Calculated properties

Y2CuAu3Ga4 in P-4m2; r2SCAN; field gradient Vzz (Y): 3.63 ×10²¹ V/m²; field gradient's asymmetry (Y): 0.09; field gradient Vzz (Cu): -0.46 ×10²¹ V/m²; field gradient's asymmetry (Cu): 0.00; quadrupole coupling size (Cu): 2.44 MHz; highest NQR line (Cu): 1.22 MHz
Nb2Y2C3 in C2/m, No. 12; r2SCAN; field gradient Vzz (Y): 2.91 ×10²¹ V/m²; field gradient's asymmetry (Y): 0.73; field gradient Vzz (Nb): -15.4 ×10²¹ V/m²; field gradient's asymmetry (Nb): 0.69; quadrupole coupling size (Nb): 119 MHz; highest NQR line (Nb): 19.1 MHz
Ag5IF4 in C2/m, No. 12; r2SCAN; field gradient Vzz (I): -24.9 ×10²¹ V/m²; field gradient's asymmetry (I): 0.42; quadrupole coupling size (I): 415 MHz; highest NQR line (I): 121 MHz
YZrCu in Cmcm; r2SCAN; field gradient Vzz (Cu): -0.49 ×10²¹ V/m²; field gradient's asymmetry (Cu): 0.88; quadrupole coupling size (Cu): 2.61 MHz; highest NQR line (Cu): 1.46 MHz
Au2AgCs6I3 in C2/m, No. 12; r²SCAN+rVV10; field gradient Vzz (Ag): -0.43 ×10²¹ V/m²; field gradient's asymmetry (Ag): 0.13
In8ZnSr2 in P4/mmm, No. 123; r2SCAN; field gradient Vzz (Zn): -0.74 ×10²¹ V/m²; field gradient's asymmetry (Zn): 0.00; quadrupole coupling size (Zn): 2.17 MHz; highest NQR line (Zn): 0.652 MHz
Pd2YB in P6222, No. 180; r2SCAN; field gradient Vzz (B): 0.92 ×10²¹ V/m²; field gradient's asymmetry (B): 0.22; quadrupole coupling size (B): 0.903 MHz; highest NQR line (B): 0.455 MHz
Ru2Y2Ge2C in C2/m, No. 12; r2SCAN; field gradient Vzz (Y): 2.45 ×10²¹ V/m²; field gradient's asymmetry (Y): 0.20; field gradient Vzz (Ru): 2.31 ×10²¹ V/m²; field gradient's asymmetry (Ru): 0.43; quadrupole coupling size (Ru): 25.7 MHz; highest NQR line (Ru): 7.45 MHz
Sn2Ga3CuY3 in P-62m, No. 189; r2SCAN; field gradient Vzz (Y): 1.88 ×10²¹ V/m²; field gradient's asymmetry (Y): 0.44; field gradient Vzz (Cu): -2.49 ×10²¹ V/m²; field gradient's asymmetry (Cu): 0.00; quadrupole coupling size (Cu): 13.2 MHz; highest NQR line (Cu): 6.62 MHz
Sr2OSe in P21/c, No. 14; r²SCAN+rVV10; field gradient Vzz (O): -1.22 ×10²¹ V/m²; field gradient's asymmetry (O): 0.67; quadrupole coupling size (O): 0.758 MHz; highest NQR line (O): 0.212 MHz; field gradient Vzz (Se): 1.27 ×10²¹ V/m²; field gradient's asymmetry (Se): 0.99
beta-SnSe in Cmcm; r²SCAN+rVV10; field gradient Vzz (Sn): -13.8 ×10²¹ V/m²; field gradient's asymmetry (Sn): 0.08; field gradient Vzz (Se): 0.23 ×10²¹ V/m²; field gradient's asymmetry (Se): 0.42
Sr2ZnSbO6 in R-3; r2SCAN; field gradient Vzz (O): 9.66 ×10²¹ V/m²; field gradient's asymmetry (O): 0.05; quadrupole coupling size (O): 5.98 MHz; highest NQR line (O): 1.79 MHz
CuSeO4 in Pnma, No. 62; r2SCAN; field gradient Vzz (Cu): -18.5 ×10²¹ V/m²; field gradient's asymmetry (Cu): 0.36; quadrupole coupling size (Cu): 98.2 MHz; highest NQR line (Cu): 50.2 MHz; field gradient Vzz (Se): -5.87 ×10²¹ V/m²; field gradient's asymmetry (Se): 0.15
AlIr3Ca2Si4 in P-4m2, No. 115; r2SCAN; field gradient Vzz (Ca): 1.61 ×10²¹ V/m²; field gradient's asymmetry (Ca): 0.07; quadrupole coupling size (Ca): 1.59 MHz; highest NQR line (Ca): 0.340 MHz; field gradient Vzz (Al): -0.42 ×10²¹ V/m²; field gradient's asymmetry (Al): 0.00
CaNiRhP2 in I-4m2; r2SCAN; field gradient Vzz (Ca): -0.63 ×10²¹ V/m²; field gradient's asymmetry (Ca): 0.00; quadrupole coupling size (Ca): 0.618 MHz; highest NQR line (Ca): 0.132 MHz; field gradient Vzz (Ni): -1.06 ×10²¹ V/m²; field gradient's asymmetry (Ni): 0.00
In4Ni2YSr in Amm2, No. 38; r2SCAN; field gradient Vzz (Sr): 3.59 ×10²¹ V/m²; field gradient's asymmetry (Sr): 0.75; quadrupole coupling size (Sr): 26.5 MHz; highest NQR line (Sr): 4.21 MHz; field gradient Vzz (Y): 6.60 ×10²¹ V/m²; field gradient's asymmetry (Y): 0.95